r2SCAN+rVV10 predicts that KYO2 (space group R-3m) has a magnetization M of 0.00 μB per atom.
DFT-r2SCAN predicts that YZrNi2Si2 (space group P-6m2) has a magnetization M of 0.00 μB per atom.
DFT-r2SCAN predicts that Co9S8 (space group Fm-3m) (remark: the magnetic order is undecided) has a magnetization M of 0.00 μB per atom.
DFT-r2SCAN gives Ga8C (space group C2) a magnetization M of 0.00 μB per atom.